First-principles data

- TiW₂O₈ in No. 164: MACE-MPA-0+D3(BJ) (machine-learned potential) Hill shear modulus 11.46 GPa, Hill-averaged Young's modulus 32.12 GPa, elastic stiffness coefficient c11 118.3 GPa, elastic stiffness coefficient c12 74.27 GPa, elastic stiffness coefficient c13 29.80 GPa, elastic stiffness coefficient c33 52.89 GPa
- V3NbAl2N2 in P3m1: PET-MAD-S 1.6 (machine-learned potential) Hill shear modulus 99.30 GPa, Hill-averaged Young's modulus 247.0 GPa, elastic stiffness coefficient c11 245.9 GPa, elastic stiffness coefficient c12 61.53 GPa, elastic stiffness coefficient c13 135.4 GPa, elastic stiffness coefficient c33 360.9 GPa
- NaInAs in No. 12: PBEsol Hill shear modulus 12.58 GPa, Hill-averaged Young's modulus 33.15 GPa, Poisson's ratio (Hill) 0.318, polycrystalline P-wave velocity 3.260 km/s, transverse sound velocity vt of the polycrystalline aggregate 1.685 km/s, elastic-constant Debye temperature TD 188.2 K
- In₄NAsP₂ in No. 156: PET-OMat-S (machine-learned potential) Hill shear modulus 28.52 GPa, Hill-averaged Young's modulus 74.03 GPa, elastic stiffness coefficient c11 96.51 GPa, elastic stiffness coefficient c12 43.11 GPa, elastic stiffness coefficient c13 37.13 GPa, elastic stiffness coefficient c33 123.9 GPa
- CuNb₂Sb₃ in No. 115: PET-OMAD-S (machine-learned potential) Hill shear modulus 69.76 GPa, Hill-averaged Young's modulus 176.6 GPa, elastic stiffness coefficient c11 179.0 GPa, elastic stiffness coefficient c12 112.1 GPa, elastic stiffness coefficient c13 80.70 GPa, elastic stiffness coefficient c33 226.2 GPa
- BaAl₂Zr₂O₈ in No. 147: SevenNet-l3i5 (machine-learned potential) Hill shear modulus 23.01 GPa, Hill-averaged Young's modulus 61.49 GPa, elastic stiffness coefficient c11 103.0 GPa, elastic stiffness coefficient c12 50.57 GPa, elastic stiffness coefficient c13 43.65 GPa, elastic stiffness coefficient c33 85.85 GPa
- Na₂MgGeS₄ in No. 121: PET-MAD-S 1.6 (machine-learned potential) Hill shear modulus 14.97 GPa, Hill-averaged Young's modulus 39.13 GPa, elastic stiffness coefficient c11 48.57 GPa, elastic stiffness coefficient c12 25.32 GPa, elastic stiffness coefficient c13 13.51 GPa, elastic stiffness coefficient c33 113.5 GPa
- Na₂ThAs₂ in No. 164: PBEsol Hill shear modulus 27.76 GPa, Hill-averaged Young's modulus 69.02 GPa, elastic stiffness coefficient c11 95.72 GPa, elastic stiffness coefficient c12 29.06 GPa, elastic stiffness coefficient c13 27.56 GPa
- Sr₂PtLi in No. 160: PET-MAD-S 1.6 (machine-learned potential) Hill shear modulus 11.87 GPa, Hill-averaged Young's modulus 30.48 GPa, elastic stiffness coefficient c11 49.34 GPa, elastic stiffness coefficient c12 19.11 GPa, elastic stiffness coefficient c13 10.74 GPa, elastic stiffness coefficient c33 36.49 GPa
- In₃ScO₆ in No. 148: MACE-MPA-0 (machine-learned potential) Hill shear modulus 58.75 GPa, Hill-averaged Young's modulus 155.8 GPa, elastic stiffness coefficient c11 240.4 GPa, elastic stiffness coefficient c12 109.7 GPa, elastic stiffness coefficient c13 114.6 GPa, elastic stiffness coefficient c33 191.4 GPa
- Fr₄ZnP₂ in No. 166, in the unit cell of Fr₄CdP₂: r2SCAN Hill shear modulus 5.55 GPa, Hill-averaged Young's modulus 14.22 GPa, elastic stiffness coefficient c11 19.80 GPa, elastic stiffness coefficient c12 8.87 GPa, elastic stiffness coefficient c13 4.65 GPa
- AlCrNi2C in P4/mmm: PET-OMat-S (machine-learned potential) Hill shear modulus 102.0 GPa, Hill-averaged Young's modulus 260.6 GPa, elastic stiffness coefficient c11 357.8 GPa, elastic stiffness coefficient c12 103.5 GPa, elastic stiffness coefficient c13 93.41 GPa, elastic stiffness coefficient c33 475.8 GPa